hexagonal Ca2NI (space group P6_3/mmc, no. 194) by LDA → calculated minimum direct band gap 2.401 eV
tetragonal BeCd4Te5 (space group I-4, no. 82), pressure: 2 GPa by r2SCAN+D3(BJ) → calculated minimum direct band gap 1.788 eV